Computed values

Cl6 K2 Mn1 Ni1 [P4/m], transition: Néel by r2SCAN linear response -> Curie-Weiss temperature from linear response -237 K, energy width of the spin-wave dispersion from a linear-response (LR) calculation 127 meV, magnon velocity from linear response 16.4 km s⁻¹
Rh2Cd2Tl [P4/mmm] by r²SCAN -> calculated density 10.82 g/cc, energy relative to competing phases 45 meV per atom, atomization energy per atom 3.12 eV per atom, electronic density of states at the Fermi level N(E_F) 0.41 per eV per atom
NaFe5O8 [R3m] by r2SCAN+U -> net spin moment 0.7 Bohr magnetons per atom
Ba2 F1 In1 O3 [P4/nmm] by r²SCAN -> enthalpy of formation -2.8 eV per atom
Al1 Co4 P1 Si2 [P1] by GGA-PBE -> volume per atom 11 Å^3/atom
Cl3 Cr1 Rb1 [Cc] by r2SCAN+U -> highest magnetic moment on any atom 3.45 Bohr magnetons, spontaneous magnetization 0.00 T, E(lowest non-FM order) − E(FM) -14 meV per magnetic atom
PbCrSiO5 [P-1] by r2SCAN+U -> volume per atom 12 Å^3/atom
F6 In1 Nb1 [R-3] by HSE06, on r2SCAN's cells -> pressure coefficient dE_g/dp of the HSE06 bandgap -327 meV per GPa, HSE06 bandgap deformation potential dE_g/dlnV 5.92 eV
F5 Rb1 Sb1 Tl1 [Cm] by r²SCAN -> ion-clamped dielectric constant (r²SCAN) 2.93
γ-lithium thiophosphate by HSE -> theoretical band gap E_g 4.0 eV
Ag2TeCl6 [P-31m] by DD-RSH-CAM with spin-orbit coupling -> theoretical DD-RSH-CAM minimum direct gap minus fundamental gap 0.18 eV
Ba2 H2 Te1 [I4/mmm] by the RPA on formation and cohesion (on PBEsol's orbitals) -> formation energy in the random phase approximation -1.19 eV per atom, atomisation energy per atom within the random phase approximation (RPA) 3.26 eV per atom
BaZnBr4 [P-421c] by r2SCAN+rVV10 -> net spin moment 0.0 Bohr magnetons per atom
Sr2MnFeO6 [Fm-3m] by r2SCAN+U -> highest magnetic moment on any atom 3.59 Bohr magnetons, spontaneous magnetization 0.77 T, spin polarization ratio at the Fermi energy (absolute value) 22 %, E(lowest non-FM order) − E(FM) 34 meV per magnetic atom
hexagonal GST-147 [P-3m1] by rev-vdW-DF2 -> enthalpy of formation -0.1 eV per atom [experiment: formation enthalpy = -135.32 kJ/mol, or -0.11687 eV/atom (layered tetradymite-like, 298 K, silver-saturated, extrapolated from 455-505 K, EMF of galvanic cells)]
Si2O3(OH)2·2H2O [Pna21] by r²SCAN -> ion-clamped dielectric constant (r²SCAN) 1.98